DFT results

gaseous La(NMe2)3⁻, doublet, anion of: tris(dimethylamido)lanthanum; ωB97X-D3(BJ); centre-to-ligand La–N distance 2.340 Å; N–La–N angle 108 deg